Task: estimate the GGA-PBEsol result for the (100) surface plane of Ni4Cu3Al in I4/mmm (9.0 Å slab).
Answer: electronic density of states near the Fermi level (within about 0.2 eV) 0.744 states/eV per atom

Task: estimate the r²SCAN result for HfRuGa in P-62m.
Answer: electronic density of states near the Fermi level (within about 0.2 eV) 0.263 states/eV per atom

Q: What does GGA-PBEsol give for YRh2Sn in I4/mmm?
A: The electronic density of states near the Fermi level (within about 0.2 eV) is 0.380 states/eV per atom, the ⟨v_F⟩ is 5.578 10⁵ m/s, the G_VRH is 55.70 GPa, the modulus of elasticity (Hill average) is 149.1 GPa, the C11 is 208.6 GPa and the C12 is 115.2 GPa.

Task: estimate the r²SCAN result for a (001) thin film of Ca8Mg2Rh (around 13 Å in thickness, indices relative to the ordered structure's axes).
Answer: electronic density of states near the Fermi level (within about 0.2 eV) 0.936 states/eV per atom

Task: estimate the r2SCAN+D3(BJ)-ATM result for the (110) surface plane of Ti4RhPd in P4/mmm (8.6 Å slab).
Answer: electronic density of states near the Fermi level (within about 0.2 eV) 1.024 states/eV per atom

Q: What does GGA-PBEsol give for the (100) surface plane of CaFeIrP2 in I-4m2 (7.8 Å slab)?
A: The electronic density of states near the Fermi level (within about 0.2 eV) is 0.668 states/eV per atom.

Task: estimate the r²SCAN result for the (110) surface plane of BaScZn2 in P4/mmm (10.0 Å slab).
Answer: electronic density of states near the Fermi level (within about 0.2 eV) 0.765 states/eV per atom

Task: estimate the HSE result for the (100) surface plane of CaPtSiGe2 in I4mm (4.4 Å slab).
Answer: electronic density of states near the Fermi level (within about 0.2 eV) 0.517 states/eV per atom